Calculated properties

DD-r²SCAN predicts that manganese at the titanium position in anatase (TiO2) (total magnetic moment 3 μB for q = 0 and 4 μB for q = -1) (remark: the host also self-traps holes; such barriers missed their lab check, and real ones can be far lower) has a classical hole trapping barrier from configuration-coordinate potential energy curves, defect charge -1 before capture of 0.53 eV and a Marcus barrier for hole capture in charge state -1 of 0.44 eV.
LAK on r²SCAN geometries predicts that an O atom (bonded to 4 In at 2.16 to 2.32 Å) in amorphous In-Ga-O with In:Ga = 3:1 (quenched structure 6, no defects) (remark: such values missed their lab check; a learned potential made the glass) has a nuclear quadrupole coupling constant C_Q of ¹⁷O of 2.51 MHz.
RPBE//r²SCAN+rVV10 predicts that the ligand transfer F* + TiCl4 → Cl* + TiFCl3, which hands Cl to the added Zr atom (originally bonded to 6 F; already with 1 Cl in place of as many F) on β-phase ZrF4(100) with a single added ZrF4 unit (lateral cell area of 1.54 nm²) (remark: r2SCAN+rVV10 missed its lab check on barriers; a higher saddle may lie on the way; a lower path may exist; the saddle may be that of another motion) has an activation barrier relative to the initial state of 0.38 eV, an apparent activation barrier relative to the separated reactants of 1.11 eV, a reverse activation barrier relative to the adsorbed products of 0.57 eV and a largest cumulative energy rise from any state to a later one on the reaction and desorption pathway of 1.11 eV.
RPBE//rev-vdW-DF2 predicts that the elementary step Ir(acac)3* → Ir(CH3C(O)CC(CH3)O)(acac)2* + H* on Ir(211) with 5.5 CO nm⁻² preadsorbed (1.82 nm² cell, acac: acetylacetonate) (remark: the reactant is unbound in this method, so this means little) has an activation barrier relative to the adsorbed reactant of 1.07 eV.
ωB97M-V/SMD//B3LYP-D4 predicts that the second transition state in the aqueous cleavage of the Si-Si bond of Si(OSiH3)(SiH3)2-SiH3 (a cluster model of silicon under its native oxide) by OH⁻ (3 further explicit waters, etchant at 1 mol/L, associative path; at this point: Si-Si breaks) has a Si-Si Wiberg bond order (bond to the leaving group) of 0.06 and an IAO charge on the leaving Si of -0.28 e.
ωB97X-D3(BJ) gives the gas-phase abstraction Ir(cod)Cp + H → Ir(cyclo[CH2CH2CHCHCH2CHCHCH])Cp + H2 (cod: 1,5-cyclooctadiene) an activation entropy at 298 K and 1 bar relative to the separated reactants on the doublet surface of -95.0 J/(mol K) and a ZPE correction to the doublet barrier height measured from the isolated reactants of -6.5 kJ mol⁻¹.
rev-vdW-DF2 predicts that the reaction Pt(CH3)3(Cp)* → Pt(CH3)2(Cp)* + CH3* on Si-terminated PtSi(011) (axes b < a < c) precovered with 15.8 Si per nm² (1.58 nm² cell) (remark: this method missed its lab check on clean surfaces' barriers; the surface itself rearranges; the search may have missed a lower arrangement of the layer; it binds differently on the clean surface) has an E_TS(covered) − E_TS(clean), both relative to the gas phase of 0.63 eV.
r²SCAN+rVV10 gives the reaction SiH2Cl2 → SiH2Cl* + Cl* (dissociative adsorption) on bare TiN(100) (1.16 nm² cell) a ZPE(adsorbed state before reaction) − ZPE(separated reactants) of 0.04 eV.
LAK on r²SCAN geometries predicts that a Ga atom (bonded to 4 O; 3.86 Å from the defect) at an O vacancy (charge +2; the missing O was bonded to 1 Ga and 2 Zn; nearest metals Zn at 1.9 Å, Ga at 2.4 Å, Zn at 2.4 Å, Ga at 2.7 Å and Zn at 2.8 Å) in amorphous Ga-Zn-O with Ga:Zn = 1:1 (remark: such values missed their lab check; a learned potential made the glass) has a ⁷¹Ga quadrupole coupling C_Q (eQV_zz/h) of 21.0 MHz.
PBEsol gives the band of the rock of CH3 bonded to C (mixed with the C-C stretch of CH3 bonded to C; the 3rd highest in wavenumber of 5 such; 5 modes per cell) at the reacting site after the step Si-H* + Mo(NtBu)2(NMe2)2 → Si-Mo(NtBu)2(NMe2)* + HNMe2 on Si(100)-(2×1), with one H on each dimer atom (1.2 nm² cell) (remark: the product may have lower forms) an intensity-weighted mean harmonic frequency of 900 cm⁻¹.
PBE0-D3(BJ)/SMD//B3LYP-D4 gives the aqueous oxidation of the Si-Sb bond of Si(OH)3-SbH2 (a cluster model of antimony-doped silicon) by H2O2 (3 additional explicit water molecules, 1 M etchant, stepwise oxidation) (remark: this method missed its lab check) a Gibbs free energy barrier at 25 °C (largest rise from the reactants or any preceding minimum) of 82.9 kJ mol⁻¹ and a base-10 logarithm of the per-bond Eyring rate in s⁻¹ at 25 °C and an etchant concentration of 1 mol L⁻¹ of -1.7.
r2SCAN predicts that N on O's site next to W on In's site in bixbyite In2O3 [Ia-3] (charge +2, C1 symmetry, local vibrational mode: the 4th highest of 6, in a phonon gap) (remark: its lab check passed, but had no case like this) has a ν_harm(¹⁵N) − ν_harm(¹⁴N) for isotopic substitution of the defect N of -1.4 cm⁻¹.
PBEsol ΔSCF on r²SCAN+rVV10 geometries gives a surface Al atom (bonded to 3 N, and to O of the adsorbate; level with the adsorbate-free surface's top heavy atom; Al-N 1.87 to 1.90 Å, Al-adsorbate O 1.88 Å; one of 3 alike) beside intact adsorbed W(CO)6 on bare (10-10) face of AlN (areal coverage of 1.08 per square nanometer) (remark: its lab check passed, but had no case like this; at best metastable, as a reacted form is lower; a bond of the surface opens) an E_B(Al 2p3/2) − E_B(substrate Al 2p3/2) of 1.26 eV.
LC-ωPBE-D3(BJ)/SMD//B3LYP-D4 gives Ge–O bond cleavage in Ge(OH)3-OSiH3 (a cluster model of SiGe oxide) by aqueous HF2⁻ (4 additional explicit water molecules, 1 M etchant, associative mechanism) (remark: this method missed its lab check) a Gibbs free energy of the reactant complex relative to the separated reactants at 25 °C of 12.2 kJ mol⁻¹, a G(TS1) − G(separated reactants) for Ge–F formation at 25 °C of 32.5 kJ mol⁻¹, a Gibbs free energy change for forming the intermediate adduct from the separated reactants at 25 °C of 14.1 kJ mol⁻¹, a ΔG(separated reactants → TS2) for Ge–O bond cleavage with transfer of hydrogen at 25 °C of 43.0 kJ mol⁻¹ and a relative free energy of the product complex (PC) at 25 °C, with the sum of the isolated reactants set to zero of 0.6 kJ mol⁻¹.
r2SCAN gives P on Si's site next to Si on Hf's site in HfSiO4 [I41/amd] (charge -1, C1 symmetry, local vibrational mode: the only one, mainly a stretch of O-P) (remark: its lab check passed, but had no case like this; may lie within the host's longitudinal optical band) a harmonic wavenumber of 1177 cm⁻¹ and a ¹⁸O-labelled mode wavenumber in the harmonic approximation (label replacing one ¹⁶O at 1.50 Å from the P of the defect) of 1155 cm⁻¹.
rev-vdW-DF2 gives H at the coincidence interface of Mo(110) with two sheets of graphene (one solute atom per 1.12 nm², matched at 16:22 surface cells, rotated by 6.2°, graphene strained by -0.1% and -2.6%) (remark: the same calculation in r2SCAN missed its lab check; an idealized interface, with no sites tried inside the graphene) a Rice-Wang strengthening energy η per solute atom (η < 0 for embrittlement, solute on the graphene side after separation) of 1.60 eV.
a mean-field microkinetic model on RPBE//rev-vdW-DF2 (worse than guessing on published processes) gives thermal ALD of Ni2Si on Ni-terminated δ-Ni2Si(100) (axes b < a < c) from Ni(CO)4, then SiH3Cl (doses: 10 Pa for 2 s then 100 Pa for 10 s, with 5 s purges) (remark: this model missed its lab check; growth from the precursor alone may be false; the model has no sink for the precursor's carbon, so any that stays limits growth; saturation is unsure, as dense layers rebuild the surface; unlimited, CVD-like growth from an endless supply of gas, off the film's composition) a net areal density of Ni atoms added per cycle at 100 °C of 59 atoms/nm², a net areal density of Ni atoms added per cycle at 200 °C of 1700 atoms/nm² and a net areal density of Si atoms added per cycle at 200 °C of 3500 atoms/nm².
PBEsol + defect scattering theory predicts that Cl at a vacancy of Cu near Cu on Al's site in CuAl [C2/m] (one Al(2d) atom replaced, β of 125°) (remark: not checked against measurements) has an average residual resistivity per at.% over crystal directions, dilute limit of 26.6 μΩ cm per at.%.
r2SCAN predicts that a Zn atom (bonded to 4 O; 3.85 Å from the defect) at an O vacancy holding one H (charge +1; as H on metal; the missing O was bonded to 1 Ga and 2 Zn; nearest metals Ga at 1.8 Å, Zn at 1.9 Å, Zn at 2.6 Å, Zn at 3.4 Å and Ga at 3.4 Å) in amorphous Ga-Zn-O with Ga:Zn = 1:2 (remark: not checked against measurements; a learned potential made the glass; without the cell's charged background, about 0.2 eV higher per unit of positive charge; with the core hole its sign may differ) has a Zn 1s XPS binding energy shift (initial-state approximation) referenced to the mean of all Zn sites in the defect-free film of -0.15 eV and an initial-state Zn 1s core-level shift (CLS) from the same atom's binding energy in the pristine structure of 0.05 eV.
PBEsol with a finer k-mesh on r²SCAN+rVV10 geometries predicts that the Ru/o-Hf0.5Zr0.5O2/Ru stack in short circuit ((111)-oriented Pca2_1 film, (0001)-oriented metal) (6 cation planes thick, ordered alloy, hcp Ru strained to fit the film, abrupt single-domain model, polarization counted from cubic fluorite, with Nb in place of the metal of the electrode's first plane at its top interface, at the bottom electrode) (remark: the same calculation in r2SCAN+rVV10 missed its lab check; includes any change in the interface's bonding) has an n-type Schottky barrier for P away from the electrode relative to P toward it of -0.22 eV.
r²SCAN+rVV10//rev-vdW-DF2 predicts that the reaction Al(CH3)* → Al* + CH3* on Al-terminated Al3Ti(110) precovered with 5.7 Al(CH3) per nm² (simulation cell of 1.4 nm² in the surface plane) (remark: the same calculation in rev-vdW-DF2 missed its lab check on clean surfaces' barriers; the layer rearranges into a lower form than its reference; the layer has a lower arrangement that the search missed; the barrier may be too high, as the path starts above the reactants' lowest state; the saddle has no imaginary mode on a rigid slab; the search may have missed a lower arrangement of the layer) has a reverse activation energy relative to the separately adsorbed products of 0.83 eV.
rev-vdW-DF2 predicts that the band of the umbrella of CH3 bonded to N (mixed with the antisymmetric deformation of CH3 bonded to N; 2 modes per cell) at the reacting site after the step SiMe3(NMe2) → SiMe3* + NMe2* on W(110), with half a layer of O in threefold hollows (2×1) (1.1 nm² cell) (remark: not checked against measurements; the product may have lower forms) has an IR intensity per cell with the field normal to the surface of 0.1 km/mol.
harmonic transition-state theory on r²SCAN+rVV10//rev-vdW-DF2 gives the reaction Al(N(CH3)2)2(CH3O)* → Al(N(CH3)2)2* + CH3O* on Al-terminated D023-ZrAl3(110) (remark: the same calculation in rev-vdW-DF2 missed its lab check on barriers) a log10(k_f/s⁻¹) at 200 °C of 4.8, a log10(k_f/s⁻¹) at 300 °C of 6.4, a log10(k_f/s⁻¹) at 400 °C of 7.5, a log10 k_b (s⁻¹ per site, unit coverages) at 300 °C of 6.4 and a log10 of the reaction probability per incident gas molecule at 300 °C of 0.0.
r²SCAN+rVV10 predicts that wurtzite GaN with Be on 12.5% of the cation sites and Si on 12.5% of the cation sites (stress-free, one quasi-random Ga36Be6Si6N48 cell, uniform polarization reversal through the layered hexagonal structure) has a V/N_cation at the transition state of 20.93 Å^3, an axial ratio c/a of the saddle-point configuration of 1.462 and a calculated bandgap energy (at the transition state) of 1.90 eV.
B3LYP-D4/C-PCM predicts that the 1st TS of Si-O scission in SiO2 wet etching (etchant H3PO4, water solvent, cluster model Si(OSiH3)F2-OSiH3) (4 further explicit waters, etchant at 1 mol/L, associative path; at this point: Si-O forms) has a length of the Si–O bond to the leaving group of 1.607 angstrom, an imaginary frequency (absolute value) of 150 cm⁻¹, an incipient Si–O bond length of 2.312 angstrom and a ∠(forming bond, bond to LG) of 81 degrees.
HSE06//r²SCAN+rVV10 gives the removal of one surface atom as GaBr3(g) on GaAs (110) surface, bare before adsorption, with 3.0 × 10¹⁴ Br atoms/cm² adsorbed (lateral cell area of 1.35 nm²) (remark: not checked against measurements; a rebuilt layer, which a real surface needn't reach; an upper bound) an E_removal (easiest site found, any ligands from the surface) of 3.74 eV.
HSE06 predicts that H interstitial close to the Ge(001)/HfO2 interface (0.5 Å into the Ge from interface 2, the lower (001) face of Ge against HfO2, bonded to 1 O at charge +1, bonded to 1 O at charge -1) (remark: one site in one model; one charge is only metastable; the H stays a proton, with its electrons on the stack's own atoms; its depth differs with its charge; this method missed its lab check; includes rebonding) has a mass-weighted atomic displacement on charge capture or emission, ΔQ (+1/-1) of 13.6 amu^½ Å.
LDA gives S-doped rutile TiO2 (1 S replacing O in 16 formula units) (stress-free, space group Fmm2, the ideal rutile cell's axes a ≤ b, single domain at 0 K and fixed strain) (remark: the same calculation in r2SCAN+rVV10 missed its lab check; the rutile cell can't hold a distortion that may lower it; a very soft mode makes the permittivity uncertain along one axis; the cell is polar, so this may be a frozen ferroelectric's response; undoped rutile TiO2 comes out much too soft) a mean static dielectric constant ε_0 of 289, a zero-frequency relative permittivity along a of 212, a static relative permittivity along the b axis of 212 and a static dielectric tensor component ε_cc of 444.
PBEsol gives an isolated Pt adatom on V(110) (remark: the same calculation in r2SCAN+rVV10 missed its lab check on barriers) an activation energy for adatom hopping along the easiest direction of 0.456 eV.
r²SCAN on HSE06 geometries predicts that molybdenum at the zirconium position in monoclinic ZrO2 [P2_1/c] (charge -1, spin 3/2, about C1 symmetry, nucleus: Zr with 7 O at 2.06 to 2.27 Å, 3.18 Å from the atom with the most spin) (remark: not checked against measurements) has a quadrupole interaction constant eQV_zz/h for zirconium-91 of -21.6 MHz.
LDA predicts that Hf0.5Zr0.5O2:La,Ti (P21/c monoclinic), La on 12.5% and Ti on 6.25% of cation sites, compensating vacancies on 3.12% of O sites (no applied stress, one SQS realization with cell contents Hf13Zr13La4Ti2O62) has a tr(ε^S)/3 (static, relative) of 21.9, a minimum principal value of the static relative permittivity tensor at fixed strain of 17.6, an ε_2^S (static, ε_1^S ≤ ε_2^S ≤ ε_3^S, principal values) of 22.5 and a largest principal low-frequency dielectric constant, clamped (fixed strain) of 25.8.
LAK on r²SCAN geometries predicts that an O atom (bonded to 3 In at 2.07 Å) in amorphous In-Ga-O with In:Ga = 2:1 (quenched structure 6, no defects) (remark: such values missed their lab check; a learned potential made the glass) has a nuclear quadrupole coupling constant C_Q of ¹⁷O of 5.40 MHz.